DFT results

TlNi2S2 (I4/mmm, No. 139) (temperature: 300) was studied in Boltzmann equation in PBEsol, where its phonon ⟨Γ/ω⟩ at 300 K (PBEsol, BTE) equals 11.09 %.